- monoclinic ordered Hf0.25Zr0.75O2 (P2/m, monoclinic): GAM lowest optical phonon at the zone centre (negative if imaginary) 76.99 cm⁻¹